Simulation summary

Pd5Si2 in C2/c was studied in r²SCAN, where its total magnetic moment per atom equals 0.00 μ_B/atom.